According to DFT-r2SCAN, N diffusion along the coincidence interface of Mo(001) with TiN(001) (matched at 8:9 surface cells, rotated by 45°, TiN strained by -0.7% and -0.7%) (remark: this method missed its lab check; an idealized interface) has a Q = E_f + Em along [010] (E_f = 0 if no defect must form) of 1.38 eV, a Q = E_f + Em along [1̄00] (E_f = 0 if no defect must form) of 1.38 eV, a change in diffusion activation energy from bulk to boundary (direction of lowest activation energy) of 0.59 eV and an effective boundary activation energy with segregation, Qgb + E_seg, minus the bulk activation energy (lowest-Q direction) of -1.40 eV.
At the DFT-HSE06 level, interstitial O next to interstitial O in InGaZnO4 (P2/m) (with its cations ordered, net spin 1 μB at charge -1 and 0 μB at charge -2) (remark: one charge is never the lowest (negative U); the pair isn't bound at some charges; from an extrapolated curve; such barriers missed their lab check, and real ones can be far lower) shows a hole capture barrier Eb (classical, CCD, initial charge state q = -2) of 0.29 eV.
At the HISS level, a Si DB backed by three Si atoms near the Si(001)/Al₂O₃ interface (0.5 Å into the Si from interface 2, the lower (001) face of Si against Al2O3, total charge 0, reaction: among the atoms of Si• + HCl, a step that breaks O-H) (remark: one path at one site in one model; a more direct path may be much lower; an end point may not be fully relaxed; more than one step, with one saddle converged; the path dips below its end; not checked against measurements) shows an activation energy for the reverse reaction, Ea,r of 0.37 eV.
According to DFT-r2SCAN, an O atom (bonded to 2 In and 1 Zn; to 2 In and 2 Zn without the defect; 1.64 Å from the defect) at interstitial H (charge +1; as a hydroxyl; nearest metals Zn at 2.2 Å, Zn at 2.5 Å, In at 2.7 Å, In at 2.8 Å and Zn at 2.8 Å) in a-InZnO (In:Zn = 1:3) (remark: such values missed their lab check; a learned potential made the glass) has a ¹⁷O quadrupolar coupling constant C_Q of 2.92 MHz and an asymmetry parameter of the nuclear quadrupole interaction of 0.61.
At the rev-vdW-DF2 level, HCOOH* → CHOH* + O* on Mo(110) precovered with 1.8 CH₂CHCHCH₂/nm² (1.12 nm² cell) (remark: this method missed its lab check on clean surfaces' barriers; the layer has a lower arrangement that the search missed; the barrier may be too high, as the path starts above the reactants' lowest state; any barrier to entering the layer is left out) shows a transition-state energy referenced to the vapor-phase reactant of -1.19 eV.
At the PBEsol on HSE06 geometries level, a Si dangling bond (backed by two Si and one Ge, a model of the Pb1 centre) (charge -1; 0.7 Å into the Si0.5Ge0.5 from the interface; nearest its centre are Si at 0.0 Å, Si at 2.3 Å and Si at 2.3 Å) in a stack of SiO₂-capped Si₀.₅Ge₀.₅(001) pseudomorphically strained to silicon (remark: atoms' shifts narrowly missed their lab check; one small model of the interface; the alloy is an ordered stand-in) shows a change in initial-state Si 2p binding energy caused by the defect at one atom 0.0 Å from its centre of -1.05 eV, a defect-induced initial-state Si 2p binding-energy shift averaged over 2 atoms 2.3 Å from the defect center of -0.48 eV, a change in initial-state Ge 2p binding energy caused by the defect at one atom 2.4 Å from its centre of -0.50 eV, an initial-state O 1s core-electron binding energy shift (ΔCEBE) induced by the defect on one atom lying 3.2 Å from its centre, the lower in value of 2 classes at that radius of -0.53 eV, an initial-state O 1s BE shift due to the defect for the atom with the higher of 2 distinct values 3.2 Å from its center of -0.41 eV and an initial-state O 1s core-electron binding energy shift (ΔCEBE) induced by the defect on one atom lying 3.3 Å from its centre, the lower in value of 2 classes at that radius of -0.48 eV.
According to HSE06 on r²SCAN geometries, F-43m GaSb with [Si_Sb] = 1.1×10²¹ cm⁻³ (6.25% of Sb sites) (periodic array of neutral dopants, at the undoped r2SCAN+rVV10 lattice, no spin-orbit coupling) (remark: not checked against measurements) has a position of the L conduction-band minimum relative to Ec before doping of 0.178 eV, a change in L-valley energy upon doping, measured from the conduction band edge of -0.017 eV, an energy separation of the Δ valley at 0.81 ΓX from the conduction band edge in the undoped material of 0.527 eV and a Δ(E_valley − Ec), doped minus undoped, for the CB valley at 0.81 of Γ→X of -0.025 eV.
At the r²SCAN-D4//ωB97X-D3(BJ) level, the product-side complex of the gas-phase protolysis PtF₆ + HN(CH₃)₂ = Pt(N(CH₃)₂)F₅ + HF (triplet) (remark: not checked against measurements; strong spin-orbit coupling is left out) shows an enthalpy at 298 K with respect to the infinitely separated reactants of -285.7 kJ mol⁻¹.
At the r²SCAN+rVV10 level, a free-standing wurtzite (P6_3mc) ZnO(0001) slab with 10 cation layers (2×2 cell, with 2 × (F⁻ added on the positive face and H⁺ added on the negative face) per 36 Å² cell) (remark: not checked against measurements) shows a mean cation Bader charge QB in cation layer 1 from the positively polarised surface of 1.32 e, a mean cation Bader charge QB in cation layer 2 from the positively polarised surface of 1.27 e, a mean cation Bader charge QB in cation layer 3 from the positively polarised surface of 1.27 e, a mean cation Bader charge QB in cation layer 4 from the positively polarised surface of 1.27 e, a mean cation Bader charge QB in cation layer 5 from the positively polarised surface of 1.27 e and a mean cation Bader charge QB in cation layer 6 from the positively polarised surface of 1.27 e.
According to r²SCAN on HSE06 geometries, Sc on Hf's site next to Zr on Hf's site in monoclinic HfO2 (P21/c) (charge +1, spin 1, about C1 symmetry, nucleus: O with 3 Hf at 2.04 to 2.21 Å, 2.63 Å from the atom with the most spin) (remark: in a test radical the isotropic part was over 25% off the all-electron value) has a Fermi contact hyperfine coupling a_iso of ¹⁷O of -10.2 MHz and a ¹⁷O anisotropic hfi parameter (A∥ − a)/2 of -7.67 MHz.
At the HSE06//r²SCAN+rVV10 level, the reaction I(g) → I(surface) on initially bare Si(111), with adatoms and rest atoms (2×2), after adsorbing 11.7 I per nm² (1.53 nm² cell) (remark: r2SCAN+rVV10 missed its lab check on metals; a rebuilt layer, which a real surface needn't reach) shows a mean energy change of the reaction on going from zero to this coverage of -1.94 eV.
According to r²SCAN+rVV10, the ligand transfer F* + SiCl4 → Cl* + SiFCl3, which hands Cl to a top Mg atom (originally bonded to 5 F) on MgF₂(110) slab (1.58 nm² cell) has a ZPE(TS) − ZPE(adsorbed state) of -0.02 eV, a change in zero-point energy from the separated reactants to the transition state of -0.02 eV and a ΔZPE_ads (before reaction) of 0 eV.
According to RPBE//r²SCAN+rVV10, the reaction Hf(HCOO)* + 3 F* → Hf vacancy + HfF3(HCOO)(g) at a top Hf atom (originally bonded to 6 F; already out on the surface, 6.3 Å from its lattice site) on fluorinated (1̄11) surface of monoclinic HfO₂ with 18.3 F atoms per nm² (in a rebuilt form of the surface, 1.31 nm² cell) (remark: not checked against measurements; includes a rearrangement of the surface; the surface has many rebuilt forms, and lower ones may exist; the surface is metastable, as it has a lower form) has an energy change on desorption of the etch product of -0.15 eV.
At the r²SCAN+rVV10 level, the band of the antisymmetric C-H stretch of CH3 bonded to Si and W (2 modes per cell) at the reacting site after the step SiMe3(NMe2) → SiMe3* + NMe2* on clean (110) surface of tungsten (1.1 nm² cell) (remark: the product may have lower forms) shows a mean internuclear distance r of the bonds taking part in the stretch of 1.094 Å and a bond-projected interatomic force constant in Cartesian coordinates of 30.3 eV/Å².
At the DD-PBE0 on HSE06 geometries level, the Co_Si defect in zinc-blende Si₀.₅Ge₀.₅ (F4̄3m) (an ordered alloy, charge 0, spin 1/2, about C3v symmetry, nucleus: Co with 4 Ge at 2.35 to 2.40 Å, part of the defect and with the most spin) (remark: may be spin-contaminated) shows a spin-up minus spin-down electron count in the atom's Voronoi cell of 1.432 electrons.
At the DFT-PBEsol level, Hf at the coincidence interface of Mo(110) with Ta-terminated WC-type TaN(0001) (one solute atom per 1.05 nm², matched at 15:14 surface cells, rotated by 0.4°, TaN strained by 1.4% and -0.7%) (remark: not checked against measurements; an idealized interface, with no sites tried inside the TaN) shows a segregation energy at the preferred site with respect to the substitutional position in bulk Mo (negative = exothermic) of 0.10 eV.
At the DD-PBE0 on HSE06 geometries level, the Sc_Al–Va_N pair in 2H-AlN (charge -1, spin 1, about Cs symmetry, nucleus: Al with 4 N at 1.86 to 1.93 Å, 3.05 Å from the atom with the most spin) (remark: the isotropic part lacks core polarization) shows a ²⁷Al Fermi contact coupling A_iso of -4.94 MHz and a ²⁷Al anisotropic hyperfine constant b (A∥ = a + 2b) of 1.29 MHz.
At the rev-vdW-DF2 level, CH₂N(CH₂)CH₂CH₂N on the Co/Si-terminated (110) surface of CoSi₂ (remark: this method missed its lab check) shows a ΔE_form with CH₄, NH₃ and H₂ gases as the energy reference of 3.28 eV.
At the optB86b-vdW on r²SCAN geometries level, vacancy-mediated Ni diffusion in NbC (Fm3̄m) (on Nb's site, paired with a vacancy of Nb) shows a μ(Ni) in the lowest-energy state of 0 Bohr magnetons.
At the r²SCAN ΔSCF on r²SCAN+rVV10 geometries level, a surface Ga atom (bonded to 3 O, and to C of the adsorbate; 0.1 Å above the adsorbate-free surface's top heavy atom) beside intact adsorbed acetylacetone (enol) on bare (010) face of beta-Ga₂O₃ (coverage 0.73 per nm²) (remark: its lab check passed, but had no case like this; the surface is metastable, as it has a lower form; at best metastable, as a reacted form is lower; a bond of the surface opens) shows a Ga 2p3/2 binding energy shift relative to the substrate peak of -0.34 eV, a Ga 2p3/2 initial-state shift vs. the substrate line of -0.03 eV and a final-state contribution to the Ga 2p3/2 core-level shift relative to the substrate peak of -0.31 eV.
At the HSE06 ΔSCF on r²SCAN+rVV10 geometries level, an N atom (in C11H24N3Zr; bonded to 2 C and Zr; N-C 1.45 Å, N-Zr 2.11 Å) of reacted ZrCp(NMe2)3 (turned into C11H24N3Zr (with H from the slab, on O)) on β-Si3N4(0001) with 6.0 OH and 6.0 NH per nm² (coverage 0.67 per nm²) (remark: not checked against measurements; the surface is metastable, as it has a lower form; other products may be lower) shows a N 1s core-level binding-energy shift relative to N bonded to 2 C and Zr in gaseous ZrCp(NMe2)3, averaged over 3 such atoms of -0.20 eV.
According to rev-vdW-DF2, Al(N(CH3)2)2(dmap) adsorbed on Al-terminated NiAl(100) (dmap: 1-dimethylamino-2-propoxide) has a largest C-N bond length inside the adsorbate of 1.50 Å and a largest Al-N bond length inside the adsorbate of 2.00 Å.
According to PBEsol + Landauer transport, the [001] symmetric tilt Σ13(510) boundary of fcc Ag (remark: the same calculation in r2SCAN missed its lab check) has a RA product of 0.134 fΩ m², a mean probability of electron backscattering at the interface of 10.4 % and a Landauer–Büttiker conductance per unit area of 0.7755 ×10¹⁵ S/m².
At the binary-encounter-Bethe (BEB) theory on Hartree-Fock orbitals with an ωB97M-V threshold level, gaseous GaH2(hmds) (name: (bis(trimethylsilyl)amido)dihydridogallium) (remark: this method missed its lab check) shows a total electron-impact ionization cross section at the peak of 28.7 Å².
According to rev-vdW-DF2, the reaction Rh(cod)(Cp)* → Rh(Cp)* + cod* on Rh(211) precovered with 7.9 O per nm² (1.78 nm² cell, cod: 1,5-cyclooctadiene) (remark: this method missed its lab check on clean surfaces' barriers; the surface itself rearranges; the layer rearranges into a higher form than its reference, and a lower one may exist; an adsorbate's ring lies on the surface, and has nearly left its metal; DFT didn't follow the whole path) has a reaction barrier measured from the adsorbed reactant of 1.04 eV.
At the ωB97M-V/SMD//B3LYP-D4 level, the aqueous cleavage of the Si-Cl bond of Si(SiH3)3-Cl (a cluster model of silicon after a halogen's etch) by water (no further explicit waters, etchant at 1 mol/L, direct path with no adduct) (remark: this method missed its lab check; the change with temperature is unreliable) shows a free energy of activation ΔG_act (80 °C, max. rise from reactants or any prior minimum) of 109.7 kJ mol⁻¹, a log10 of the reaction rate per bond in 1/s from the Eyring equation for pure water at 80 °C of -3.4, a free energy of activation ΔG_act (160 °C, max. rise from reactants or any prior minimum) of 117.1 kJ mol⁻¹ and a log10 of the reaction rate per bond in 1/s from the Eyring equation for pure water at 160 °C of -1.2.
At the LAK ΔSCF on r²SCAN geometries level, a Zn atom (neighbours O at 1.95, 1.95 and 2.01 Å; H at 1.60 Å; nearest metal Zn at 2.67 Å; 1.6 Å from the defect) at an O vacancy holding one H (charge -1; as H on metal; the missing O was bonded to 4 Zn; nearest metals Zn at 1.7 Å, Zn at 1.7 Å, Zn at 1.9 Å, Zn at 2.3 Å and Zn at 3.2 Å) in amorphous In-Zn oxide (In:Zn = 1:2) (remark: not checked against measurements; a learned potential made the glass; it may ionize in a larger cell; metals trap two of the electrons, and in HSE06 such forms are almost never as stable as charge +1; without the cell's charged background, about 0.2 eV higher per unit of positive charge) shows a Zn 2p XPS binding energy shift vs. the mean over Zn atoms in the defect-free film of 0.29 eV.
According to r²SCAN+rVV10//rev-vdW-DF2, Pt(CH₃)₂(CO)₂* → Pt(CH₂)(CH₃)(CO)₂* + H* on Si-terminated PtSi(011) (b < a < c) with 15.8 Si nm⁻² preadsorbed (1.58 nm² cell) (remark: the same calculation in rev-vdW-DF2 missed its lab check on clean surfaces' barriers; the surface itself rearranges; the search may have missed a lower arrangement of the layer; a lower path, on which other bonds change too, may exist) has a reaction barrier measured from the adsorbed reactant of 1.44 eV and a transition-state energy referenced to the vapor-phase reactant of 0.28 eV.
According to LAK ΔSCF on r²SCAN geometries, a Ga atom (with a share of the trapped electrons; neighbours O at 1.88, 1.88, 2.08 and 2.14 Å; nearest metal In at 2.71 Å; 1.79 Å from the defect) at an O vacancy with one H 2.3 Å away (charge -1; as H on metal; the missing O was bonded to 3 In and 1 Ga; the metals nearest to the vacant site are Ga at 1.8 Å, In at 2.1 Å, In at 2.3 Å, In at 2.7 Å and Zn at 3.0 Å) in amorphous multicomponent oxide with In, Ga and Zn cations in a mole ratio of 3:1:2 (remark: not checked against measurements; a learned potential made the glass; the structure isn't a minimum in HSE06; it may ionize in a larger cell; metals trap two of the electrons, and in HSE06 such forms are almost never as stable as charge +1; without the cell's charged background, about 0.2 eV higher per unit of positive charge) has a Ga 2p XPS binding energy shift vs. the mean over Ga atoms in the defect-free film of -0.87 eV.
At the DFT-HSE06 level, an added O atom (bonded to 1 Si at 1.62 Å and 2 Hf at 2.04 to 2.29 Å; 1.1 Å into the amorphous HfO2 from the interface) at interstitial O (charge -2; 1.1 Å into the amorphous HfO2 from the interface) in a stack of amorphous HfO2 on amorphous SiO2 (remark: one small model of the interface) shows an oxygen partial atomic charge (IAO scheme, ground state) of -0.85 e.
According to DD-r²SCAN, the Si_Al defect in alpha-Al₂O₃ (net spin 1 μB at charge 0 and 0 μB at charge -1, in a metastable form at charge -1) (remark: one charge is never the lowest (negative U); such values missed their lab check) has a PL band width W(0 K) for hole capture by the -1 state of 0.89 eV.
According to LAK on r²SCAN geometries, an O atom (bonded to 4 Zn at 1.93 to 2.15 Å) in amorphous Ga-Zn oxide (Ga:Zn = 1:1) (defect-free, quenched sample 6) (remark: such values missed their lab check; a learned potential made the glass) has a ¹⁷O quadrupolar coupling constant C_Q of -3.27 MHz.